1. ZrB2 (P6/mmm), C trapped at a vacancy of B, C next to 3 B: r2SCAN minimum C-B distance 1.79 angstrom, off-center displacement of C from the vacancy at the nearest ideal B site 0.00 angstrom